Calculated properties

crystal & system & functional & remark & segregation energy at the most favorable site relative to the corresponding bulk CuAl$_{2}$ site, negative if segregating [eV] \\
\hline
substitutional Zn on the Cu sublattice at the (211) twin boundary of θ-CuAl$_{2}$ & 1.36 solute atoms/nm² & DFT-PBEsol & not checked against measurements; may include another fault beside the boundary & -0.18 \\